Simulation summary

Within PBEsol+D3, GaAlSe3 (space group Cmc21) (remark: doubtful: it includes the strain energy of another functional's geometry) is found to have an energy of formation of -0.71 eV/atom. Within r²SCAN, the barium calcium zinc sulfide BaCaZnS3 (space group Cmcm) is found to have a lattice constant a of 4.081 Å, a lattice constant b of 13.66 Å and a lattice constant c of 10.61 Å. A neutral Ni-on-Ti antisite in intermetallic Ti2MoNi9 (space group P4/mmm) (48-atom cell, from the pure elements) was studied in GGA-PBEsol, where its defect formation energy equals 0.73 eV. A Pb-for-In substitution in Heusler HfAu2In (1 in 8) was studied in HSE, where its density of states within about 0.4 eV of the Fermi level equals 0.284 states/eV per atom. Within r2SCAN+D3(BJ), a sheet of Ga2TeSe (space group Pnma) (1 layer) is found to have an energy of formation of -0.48 eV/atom. Within r2SCAN+SOC, the niobium selenide NbSe2 (space group P63/mmc) is found to have a density of states within about 0.4 eV of the Fermi level of 0.601 states/eV per atom. The (110) surface of CdSbO2Cl (space group P21/m) (9.9 Å film) was studied in r2SCAN+rVV10, where its electron affinity equals 3.56 eV. The (110) surface of MnCo4Al5 (space group P4/mmm) (6.0 Å film) was studied in HISS (remark: doubtful: it includes the strain energy of another functional's geometry), where its surface energy equals 1.55 J/m2. Within r²SCAN, a neutral Li interstitial in Cs3CoCl5 (space group I4/mcm) (36-atom cell) is found to have a largest shift of a host atom of 0.807 Å. Within r2SCAN+rVV10, Zr4C3O (space group Cmmm) is found to have a density of states within about 0.4 eV of the Fermi level of 0.242 states/eV per atom. Within r²SCAN, a neutral Os-on-Hf antisite in hafnium osmium phosphide HfOsP (space group P31m) (27-atom cell) is found to have a mean outward shift of the defect site's first shell of neighbours of -0.037 Å and a largest shift of a host atom of 0.196 Å. Within HISS, Tl2PdClBr3 (010) (space group Amm2) (15.2 Å film) is found to have a computed smallest direct gap of 2.723 eV. In3SbTe2 (space group Immm) was studied in OFR2 (remark: doubtful: it includes the strain energy of another functional's geometry), where its energy of formation equals -0.28 eV/atom. intermetallic AgCu5 (space group Cmmm) was studied in GGA-PBEsol (remark: without LO-TO splitting), where its top optical phonon equals 239 cm-1. The (10-10) surface of CaAg2Ga (space group R-3m) (3.9 Å film) was studied in r2SCAN+D3(BJ), where its work function equals 3.25 eV. Within GGA-PBEsol, intermetallic Pt3Cu (10-10) (space group R-3m) (5.5 Å film) is found to have a work function of 5.49 eV.